First-principles data

According to DFT-r2SCAN, BiAlTeO₆ [P312] has a strongest infrared line of 533 cm-1, a strongest infrared line's intensity of 2639 km/mol, a total infrared intensity of 8713 km/mol and a highest polar longitudinal frequency of 756 cm-1.